{"compound": "single gas-phase pair of neutral Rb and La atoms", "system": "lowest-lying state found, measured from the free-atom dissociation limit", "method": "scalar-relativistic CCSD(T)", "remark": "not checked against measurements", "pair interaction energy at an interatomic distance of 2.8 Å [eV]": 0.424, "pair interaction energy at an interatomic distance of 3 Å [eV]": 0.056, "pair interaction energy at an interatomic distance of 3.25 Å [eV]": -0.204}
{"compound": "an isolated pair of neutral C and Se atoms", "system": "lowest electronic state found, relative to the separate atoms", "method": "scalar-relativistic LDA", "remark": "not checked against measurements", "pair interaction energy at an interatomic distance of 0.9 Å [eV]": 53.92, "pair interaction energy at an interatomic distance of 1 Å [eV]": 29.36, "pair interaction energy at an interatomic distance of 1.1 Å [eV]": 13.67, "pair interaction energy at an interatomic distance of 1.2 Å [eV]": 3.975, "pair interaction energy at an interatomic distance of 1.3 Å [eV]": -1.812, "pair interaction energy at an interatomic distance of 1.4 Å [eV]": -5.092}
{"compound": "single gas-phase pair of neutral Co and Cs atoms", "system": "lowest-lying state found, measured from the free-atom dissociation limit", "method": "scalar-relativistic Hartree-Fock", "remark": "not checked against measurements", "pair interaction energy at an interatomic distance of 1.3 Å [eV]": 46.37, "pair interaction energy at an interatomic distance of 1.4 Å [eV]": 32.37, "pair interaction energy at an interatomic distance of 1.5 Å [eV]": 22.76, "pair interaction energy at an interatomic distance of 1.6 Å [eV]": 16.54, "pair interaction energy at an interatomic distance of 1.8 Å [eV]": 9.620, "pair interaction energy at an interatomic distance of 2 Å [eV]": 6.003}
{"compound": "single gas-phase pair of neutral Li and Cr atoms", "system": "lowest-lying state found, measured from the free-atom dissociation limit", "method": "scalar-relativistic MP2", "remark": "not checked against measurements", "pair interaction energy at an interatomic distance of 0.7 Å [eV]": 68.58, "pair interaction energy at an interatomic distance of 0.8 Å [eV]": 42.73, "pair interaction energy at an interatomic distance of 0.9 Å [eV]": 26.94, "pair interaction energy at an interatomic distance of 1 Å [eV]": 17.59, "pair interaction energy at an interatomic distance of 1.1 Å [eV]": 12.23, "pair interaction energy at an interatomic distance of 1.2 Å [eV]": 8.746}
{"compound": "single gas-phase pair of neutral Mg and Ar atoms", "system": "lowest-lying state found, measured from the free-atom dissociation limit", "method": "scalar-relativistic LDA", "remark": "not checked against measurements", "pair interaction energy at an interatomic distance of 1.5 Å [eV]": 10.37, "pair interaction energy at an interatomic distance of 1.6 Å [eV]": 7.125, "pair interaction energy at an interatomic distance of 1.8 Å [eV]": 3.494, "pair interaction energy at an interatomic distance of 2 Å [eV]": 1.826, "pair interaction energy at an interatomic distance of 2.2 Å [eV]": 1.005, "pair interaction energy at an interatomic distance of 2.4 Å [eV]": 0.562}
{"compound": "an isolated pair of neutral Y and Pd atoms", "system": "lowest electronic state found, relative to the separate atoms", "method": "scalar-relativistic Hartree-Fock", "remark": "not checked against measurements", "pair interaction energy at an interatomic distance of 1.3 Å [eV]": 46.56, "pair interaction energy at an interatomic distance of 1.4 Å [eV]": 29.10, "pair interaction energy at an interatomic distance of 1.5 Å [eV]": 17.81, "pair interaction energy at an interatomic distance of 1.6 Å [eV]": 10.85, "pair interaction energy at an interatomic distance of 1.8 Å [eV]": 3.506, "pair interaction energy at an interatomic distance of 2 Å [eV]": 0.645}
{"compound": "an isolated pair of neutral Cr and Ta atoms", "system": "lowest electronic state found, relative to the separate atoms", "method": "scalar-relativistic r²SCAN", "remark": "not checked against measurements; lacks spin-orbit coupling, which matters here", "pair interaction energy at an interatomic distance of 1 Å [eV]": 119.1, "pair interaction energy at an interatomic distance of 1.1 Å [eV]": 68.88, "pair interaction energy at an interatomic distance of 1.2 Å [eV]": 38.95, "pair interaction energy at an interatomic distance of 1.3 Å [eV]": 20.99, "pair interaction energy at an interatomic distance of 1.4 Å [eV]": 10.47, "pair interaction energy at an interatomic distance of 1.5 Å [eV]": 4.609}
{"compound": "single gas-phase pair of neutral Nb and Tl atoms", "system": "lowest-lying state found, measured from the free-atom dissociation limit", "method": "scalar-relativistic MP2", "remark": "not checked against measurements", "pair interaction energy at an interatomic distance of 1 Å [eV]": 282.2}
{"compound": "single gas-phase pair of neutral Br and Mo atoms", "system": "lowest-lying state found, measured from the free-atom dissociation limit", "method": "scalar-relativistic r²SCAN", "remark": "not checked against measurements", "pair interaction energy at an interatomic distance of 0.3 Å [eV]": 9214.1, "pair interaction energy at an interatomic distance of 0.35 Å [eV]": 6143.2, "pair interaction energy at an interatomic distance of 0.4 Å [eV]": 4288.6, "pair interaction energy at an interatomic distance of 0.45 Å [eV]": 3123.0, "pair interaction energy at an interatomic distance of 0.5 Å [eV]": 2245.6, "pair interaction energy at an interatomic distance of 0.6 Å [eV]": 1201.7}
{"compound": "single gas-phase pair of neutral Mn and Cd atoms", "system": "lowest-lying state found, measured from the free-atom dissociation limit", "method": "scalar-relativistic CCSD(T)", "remark": "not checked against measurements", "pair interaction energy at an interatomic distance of 1.4 Å [eV]": 30.91, "pair interaction energy at an interatomic distance of 1.5 Å [eV]": 21.33, "pair interaction energy at an interatomic distance of 1.6 Å [eV]": 14.78, "pair interaction energy at an interatomic distance of 1.8 Å [eV]": 7.439, "pair interaction energy at an interatomic distance of 2 Å [eV]": 3.707, "pair interaction energy at an interatomic distance of 2.2 Å [eV]": 1.868}
{"compound": "single gas-phase pair of neutral Ca and In atoms", "system": "lowest-lying state found, measured from the free-atom dissociation limit", "method": "scalar-relativistic Hartree-Fock", "remark": "not checked against measurements", "pair interaction energy at an interatomic distance of 1.2 Å [eV]": 74.98, "pair interaction energy at an interatomic distance of 1.3 Å [eV]": 52.77, "pair interaction energy at an interatomic distance of 1.4 Å [eV]": 37.38, "pair interaction energy at an interatomic distance of 1.5 Å [eV]": 26.71, "pair interaction energy at an interatomic distance of 1.6 Å [eV]": 19.27, "pair interaction energy at an interatomic distance of 1.8 Å [eV]": 10.31}
{"compound": "an isolated pair of neutral Fe and Tc atoms", "system": "lowest electronic state found, relative to the separate atoms", "method": "scalar-relativistic CCSD(T)", "remark": "not checked against measurements", "pair interaction energy at an interatomic distance of 0.7 Å [eV]": 531.6, "pair interaction energy at an interatomic distance of 0.8 Å [eV]": 295.0, "pair interaction energy at an interatomic distance of 0.9 Å [eV]": 169.7, "pair interaction energy at an interatomic distance of 1 Å [eV]": 99.42, "pair interaction energy at an interatomic distance of 1.1 Å [eV]": 58.09, "pair interaction energy at an interatomic distance of 1.2 Å [eV]": 33.12}
{"compound": "an isolated pair of neutral Zn and Re atoms", "system": "lowest electronic state found, relative to the separate atoms", "method": "scalar-relativistic ωB97M-V", "remark": "not checked against measurements; lacks spin-orbit coupling, which matters here", "pair interaction energy at an interatomic distance of 1 Å [eV]": 164.1, "pair interaction energy at an interatomic distance of 1.1 Å [eV]": 103.7, "pair interaction energy at an interatomic distance of 1.2 Å [eV]": 66.65, "pair interaction energy at an interatomic distance of 1.3 Å [eV]": 43.63, "pair interaction energy at an interatomic distance of 1.4 Å [eV]": 29.04, "pair interaction energy at an interatomic distance of 1.5 Å [eV]": 19.35}
{"compound": "single gas-phase pair of neutral Ca and Ta atoms", "system": "lowest-lying state found, measured from the free-atom dissociation limit", "method": "scalar-relativistic ωB97M-V", "remark": "not checked against measurements", "pair interaction energy at an interatomic distance of 0.3 Å [eV]": 8335.3, "pair interaction energy at an interatomic distance of 0.35 Å [eV]": 5559.8, "pair interaction energy at an interatomic distance of 0.4 Å [eV]": 3816.3, "pair interaction energy at an interatomic distance of 0.45 Å [eV]": 2666.2, "pair interaction energy at an interatomic distance of 0.5 Å [eV]": 1907.0, "pair interaction energy at an interatomic distance of 0.6 Å [eV]": 1048.2}
{"compound": "an isolated pair of neutral I and Bi atoms", "system": "lowest electronic state found, relative to the separate atoms", "method": "scalar-relativistic Hartree-Fock", "remark": "not checked against measurements", "pair interaction energy at an interatomic distance of 0.9 Å [eV]": 629.1, "pair interaction energy at an interatomic distance of 1 Å [eV]": 402.6, "pair interaction energy at an interatomic distance of 1.1 Å [eV]": 261.6}
{"compound": "an isolated pair of neutral O and F atoms", "system": "lowest electronic state found, relative to the separate atoms", "method": "scalar-relativistic MP2", "remark": "not checked against measurements; the basis may hold a barely bound electron too tightly", "pair interaction energy at an interatomic distance of 0.7 Å [eV]": 48.04}
{"compound": "an isolated pair of neutral Na and Zn atoms", "system": "lowest electronic state found, relative to the separate atoms", "method": "scalar-relativistic PBE0", "remark": "not checked against measurements", "pair interaction energy at an interatomic distance of 2.8 Å [eV]": -0.022}
{"compound": "single gas-phase pair of neutral Mg and Nb atoms", "system": "lowest-lying state found, measured from the free-atom dissociation limit", "method": "scalar-relativistic ωB97M-V", "remark": "not checked against measurements", "pair interaction energy at an interatomic distance of 0.2 Å [eV]": 9235.3, "pair interaction energy at an interatomic distance of 0.25 Å [eV]": 5705.2, "pair interaction energy at an interatomic distance of 0.3 Å [eV]": 3715.0, "pair interaction energy at an interatomic distance of 0.35 Å [eV]": 2546.9, "pair interaction energy at an interatomic distance of 0.4 Å [eV]": 1825.7, "pair interaction energy at an interatomic distance of 0.45 Å [eV]": 1347.3}
{"compound": "single gas-phase pair of neutral Sc and Ru atoms", "system": "lowest-lying state found, measured from the free-atom dissociation limit", "method": "scalar-relativistic r²SCAN", "remark": "not checked against measurements", "pair interaction energy at an interatomic distance of 0.6 Å [eV]": 907.3, "pair interaction energy at an interatomic distance of 0.7 Å [eV]": 524.9, "pair interaction energy at an interatomic distance of 0.8 Å [eV]": 298.0, "pair interaction energy at an interatomic distance of 0.9 Å [eV]": 172.0, "pair interaction energy at an interatomic distance of 1 Å [eV]": 100.8, "pair interaction energy at an interatomic distance of 1.1 Å [eV]": 58.82}
{"compound": "single gas-phase pair of neutral Cs and Pb atoms", "system": "lowest-lying state found, measured from the free-atom dissociation limit", "method": "scalar-relativistic PBE0", "remark": "not checked against measurements", "pair interaction energy at an interatomic distance of 0.4 Å [eV]": 9426.7, "pair interaction energy at an interatomic distance of 0.45 Å [eV]": 6637.0, "pair interaction energy at an interatomic distance of 0.5 Å [eV]": 4833.6, "pair interaction energy at an interatomic distance of 0.6 Å [eV]": 2703.9, "pair interaction energy at an interatomic distance of 0.7 Å [eV]": 1580.5, "pair interaction energy at an interatomic distance of 0.8 Å [eV]": 974.1}
{"compound": "single gas-phase pair of neutral Mg and Pt atoms", "system": "lowest-lying state found, measured from the free-atom dissociation limit", "method": "scalar-relativistic Hartree-Fock", "remark": "not checked against measurements", "pair interaction energy at an interatomic distance of 0.25 Å [eV]": 8850.5, "pair interaction energy at an interatomic distance of 0.3 Å [eV]": 5657.3, "pair interaction energy at an interatomic distance of 0.35 Å [eV]": 3803.1, "pair interaction energy at an interatomic distance of 0.4 Å [eV]": 2658.7, "pair interaction energy at an interatomic distance of 0.45 Å [eV]": 1901.2, "pair interaction energy at an interatomic distance of 0.5 Å [eV]": 1380.1}
{"compound": "single gas-phase pair of neutral F and Rb atoms", "system": "lowest-lying state found, measured from the free-atom dissociation limit", "method": "scalar-relativistic r²SCAN", "remark": "not checked against measurements", "pair interaction energy at an interatomic distance of 0.15 Å [eV]": 11003.4, "pair interaction energy at an interatomic distance of 0.2 Å [eV]": 6430.3, "pair interaction energy at an interatomic distance of 0.25 Å [eV]": 4099.2, "pair interaction energy at an interatomic distance of 0.3 Å [eV]": 2698.6, "pair interaction energy at an interatomic distance of 0.35 Å [eV]": 1837.9, "pair interaction energy at an interatomic distance of 0.4 Å [eV]": 1293.2}
{"compound": "single gas-phase pair of neutral Li and Be atoms", "system": "lowest-lying state found, measured from the free-atom dissociation limit", "method": "scalar-relativistic LDA", "remark": "not checked against measurements", "pair interaction energy at an interatomic distance of 2 Å [eV]": -0.138, "pair interaction energy at an interatomic distance of 2.2 Å [eV]": -0.495}
{"compound": "single gas-phase pair of neutral Al and Y atoms", "system": "lowest-lying state found, measured from the free-atom dissociation limit", "method": "scalar-relativistic PBE0", "remark": "not checked against measurements", "pair interaction energy at an interatomic distance of 1.1 Å [eV]": 73.27, "pair interaction energy at an interatomic distance of 1.2 Å [eV]": 49.45, "pair interaction energy at an interatomic distance of 1.3 Å [eV]": 32.98, "pair interaction energy at an interatomic distance of 1.4 Å [eV]": 22.04, "pair interaction energy at an interatomic distance of 1.5 Å [eV]": 14.81, "pair interaction energy at an interatomic distance of 1.6 Å [eV]": 10.00}
{"compound": "single gas-phase pair of neutral Sc and Cr atoms", "system": "lowest-lying state found, measured from the free-atom dissociation limit", "method": "scalar-relativistic CCSD(T)", "remark": "not checked against measurements; less sure, as one determinant describes the pair poorly", "pair interaction energy at an interatomic distance of 1.5 Å [eV]": 4.169, "pair interaction energy at an interatomic distance of 1.6 Å [eV]": 2.156}
{"compound": "single gas-phase pair of neutral Pd and Hg atoms", "system": "lowest-lying state found, measured from the free-atom dissociation limit", "method": "scalar-relativistic LDA", "remark": "not checked against measurements", "pair interaction energy at an interatomic distance of 0.9 Å [eV]": 463.6, "pair interaction energy at an interatomic distance of 1 Å [eV]": 293.7, "pair interaction energy at an interatomic distance of 1.1 Å [eV]": 189.7, "pair interaction energy at an interatomic distance of 1.2 Å [eV]": 123.6, "pair interaction energy at an interatomic distance of 1.3 Å [eV]": 80.02, "pair interaction energy at an interatomic distance of 1.4 Å [eV]": 51.65}
{"compound": "single gas-phase pair of neutral P and Sb atoms", "system": "lowest-lying state found, measured from the free-atom dissociation limit", "method": "scalar-relativistic MP2", "remark": "not checked against measurements", "pair interaction energy at an interatomic distance of 0.25 Å [eV]": 8128.8, "pair interaction energy at an interatomic distance of 0.3 Å [eV]": 5427.4, "pair interaction energy at an interatomic distance of 0.35 Å [eV]": 3748.5, "pair interaction energy at an interatomic distance of 0.45 Å [eV]": 1906.1, "pair interaction energy at an interatomic distance of 0.5 Å [eV]": 1417.4, "pair interaction energy at an interatomic distance of 0.6 Å [eV]": 839.3}
{"compound": "an isolated pair of neutral Te and Xe atoms", "system": "lowest electronic state found, relative to the separate atoms", "method": "scalar-relativistic PBE0", "remark": "not checked against measurements", "pair interaction energy at an interatomic distance of 3.75 Å [eV]": 0.010}
{"compound": "single gas-phase pair of neutral Y and W atoms", "system": "lowest-lying state found, measured from the free-atom dissociation limit", "method": "scalar-relativistic CCSD(T)", "remark": "not checked against measurements; lacks spin-orbit coupling, which matters here; less sure, as one determinant describes the pair poorly", "pair interaction energy at an interatomic distance of 2 Å [eV]": -0.829, "pair interaction energy at an interatomic distance of 2.2 Å [eV]": -1.674}
{"compound": "single gas-phase pair of neutral Y and Lu atoms", "system": "lowest-lying state found, measured from the free-atom dissociation limit", "method": "scalar-relativistic LDA", "remark": "not checked against measurements", "pair interaction energy at an interatomic distance of 1.4 Å [eV]": 36.28, "pair interaction energy at an interatomic distance of 1.5 Å [eV]": 23.37, "pair interaction energy at an interatomic distance of 1.6 Å [eV]": 14.91, "pair interaction energy at an interatomic distance of 1.8 Å [eV]": 5.442, "pair interaction energy at an interatomic distance of 2 Å [eV]": 1.193, "pair interaction energy at an interatomic distance of 2.2 Å [eV]": -0.477}
{"compound": "an isolated pair of neutral S and Ba atoms", "system": "lowest electronic state found, relative to the separate atoms", "method": "scalar-relativistic MP2", "remark": "not checked against measurements", "pair interaction energy at an interatomic distance of 1.5 Å [eV]": 22.46, "pair interaction energy at an interatomic distance of 1.6 Å [eV]": 14.26, "pair interaction energy at an interatomic distance of 1.8 Å [eV]": 4.305, "pair interaction energy at an interatomic distance of 2 Å [eV]": -0.766, "pair interaction energy at an interatomic distance of 2.2 Å [eV]": -3.159}
{"compound": "an isolated pair of neutral Cr and Ag atoms", "system": "lowest electronic state found, relative to the separate atoms", "method": "scalar-relativistic CCSD(T)", "remark": "not checked against measurements; less sure, as one determinant describes the pair poorly", "pair interaction energy at an interatomic distance of 1.8 Å [eV]": 3.334}